First-principles data

amorphous SiO2 with 4.1 OH per nm², reaction O-H* + O-In(OH)2* → (O)2In(OH)* + H2O (condensation; following O-H* + InMe3 → O-InMe2* + CH4 and then O-InMe2* + H2O → O-InMe(OH)* + CH4 and then O-InMe(OH)* + H2O → O-In(OH)2* + CH4; the grafted In is bonded to one O and one OH of the surface), 1.45 nm² cell / HSE06-D3(BJ)//r2SCAN+rVV10 (remark: not checked against measurements; one patch of a glass that a learned potential made) / activation energy Ea: 0.22 eV / backward activation energy from the adsorbed product complex: 0.15 eV / overall energy barrier including desorption (largest rise from any state to a subsequent one): 0.98 eV